Calculated properties

Calculations on defect chalcopyrite CdGa2Se4 (I-4) with GGA-PBEsol yield an elastic constant C33 of 53.90 GPa, an elastic constant C44 of 30.15 GPa, a Poisson's ratio (Hill average) of 0.265, a longitudinal speed of sound in a polycrystal of 3.456 km/s, a transverse speed of sound in a polycrystal of 1.953 km/s and an elastic Debye temperature of 220.5 K. With r²SCAN, we obtain for 2H-CuGaO₂ (P6₃/mmc) an elastic constant C33 of 516.2 GPa, an elastic constant C44 of 32.55 GPa, a Poisson's ratio (Hill average) of 0.331, a longitudinal speed of sound in a polycrystal of 6.465 km/s, a transverse speed of sound in a polycrystal of 3.248 km/s and an elastic Debye temperature of 489.3 K.